DFT results

[DFT-PBEsol] (101) surface of α-cristobalite SiO2 with 4.9 Q³ silanols/nm², band of the O-H stretch of OH bonded to Si (3 modes per cell) at the reacting site before the step O-H* + Hf(OMe)4 → O-Hf(OMe)3* + MeOH, 1.6 nm² surface cell (remark: not checked against measurements; rough, from few k-points): in-plane IR intensity per cell (x + y) = 1200 km/mol
[r2SCAN+rVV10] Si(110) covered with hydrogen except at the reacting site, band of the Si-H stretch of SiH bonded to three Si (2 modes per cell) at the reacting site before the step AsH3(g) → AsH2* + H* (at two bonded surface atoms (bare Si and bare Si)), 1.3 nm² surface cell (remark: not checked against measurements; this method's intensities are noisy on Si and Ge, and weak ones by twofold or more): IIR per cell (E ⊥ surface) = 20 km/mol
[DFT-PBEsol] clean Ru(0001), band of the wag of NH2 bonded to two Ru (one mode per cell) at the reacting site after the step NH3 → NH2* + H* (NH3 dissociates at a bond to H), 1.0 nm² surface cell (remark: not checked against measurements; the product may have lower forms): IIR per cell (E ⊥ surface) = 0.0 km/mol
[DFT-PBEsol] β-Si3N4(0001) with 6.0 NH2 and 6.0 NH per nm², band of the symmetric N-H stretch of weakly hydrogen-bonded NH2 bonded to Si (one mode per cell) at the reacting site after the step N-H* + SiMe3Cl → N-SiMe3* + HCl, 1.5 nm² cell (remark: not checked against measurements; the product may have lower forms): IIR per cell (E ⊥ surface) = 0.2 km/mol
[DFT-PBEsol] bare Co(0001), band of the Co-S stretch of S bonded to C and three Co (mixed with the motion of the slab's own bonds; one mode per cell) at the reacting site after the step EtSH → SEt* + H* (EtSH dissociates at a bond to H), 0.8 nm² cell (remark: not checked against measurements; the product may have lower forms): IIR per cell (E ⊥ surface) = 0.0 km/mol
[DFT-PBEsol] H-passivated Si0.5Ge0.5(100)-2×1 surface with one H atom per dimer atom, band of the bend of GeH bonded to three Si (2 modes per cell) at the reacting site after the step Si-H* + MoO2Cl2 → Si-MoO2Cl* + HCl, 1.2 nm² surface cell (remark: not checked against measurements; one random arrangement of the alloy; the product may have lower forms): IIR per cell (E ⊥ surface) = 0.1 km/mol
[DFT-PBEsol] hydroxylated monoclinic HfO2(-111), with 2.3 terminal OH and 2.3 bridging OH per nm², band of the O-H stretch of OH bonded to Hf (one mode per cell) at the reacting site after the step (O)2HfCl2* + H2O → (O)2HfCl(OH)* + HCl (earlier: HfCl4 binds at O-H and loses Cl as HCl, then the grafted group loses Cl as HCl to another O-H), 1.3 nm² cell (remark: not checked against measurements; the product may have lower forms): IIR per cell (E ⊥ surface) = 10 km/mol
[DFT-PBEsol] OH-terminated α-Al2O3(0001) with 15.3 bridging OH nm⁻², band of the O-H stretch of OH bonded to two Al (the lower in wavenumber of 2 such; one mode per cell) at the reacting site before the step O-H* + SiH2Cl2 → O-SiH2Cl* + HCl, 1.4 nm² surface cell (remark: not checked against measurements): IIR per cell (E ⊥ surface) = 6.9 km/mol